Task: estimate the LAK on r2SCAN geometries result for an O atom (bonded to 1 In, 1 Ga and 1 Zn; 3.06 Å from the defect) at interstitial H (charge -1; as a hydroxyl; nearest metals Ga at 2.4 Å, Zn at 2.6 Å, In at 2.6 Å, Ga at 3.0 Å and Ga at 3.1 Å) in amorphous InGaZnO4 of low density (4.75 g/cm³) (remark: such values missed their lab check; a learned potential made the glass; metals trap two of the electrons, and in HSE06 such forms are almost never as stable as charge +1; includes a lasting rearrangement of the glass).
Answer: ¹⁷O quadrupolar coupling constant C_Q 3.65 MHz